Simulation summary

RbKCa2As2 [P4mm, No. 99] | LDA | computed Eg (direct) 1.413 eV
zinc-blende CdTe [F-43m], +0.5% uniaxial strain along [111] | r²SCAN | computed Eg (direct) 1.138 eV [experiment: unstrained CdTe (F-43m): band gap = 1.45 eV (298 K)]
KHO [Cmc21] | HSE | computed Eg (direct) 5.623 eV
ScInGaN3 [P3m1, No. 156] | HSE | computed Eg (direct) 2.881 eV
Cd4Cl3FAt4 [I-42m, No. 121] | DD-r2SCANH | computed Eg (direct) 1.965 eV
BeZn2Te3 [P3m1], at 1 GPa | QSGW | computed Eg (direct) 3.564 eV
Zn2SCl2 [P-3m1, No. 164] | PBEsol+D3 | computed Eg (direct) 1.996 eV
CdGa4P4Se [R3m, No. 160] | M08-SO | computed Eg (direct) 4.100 eV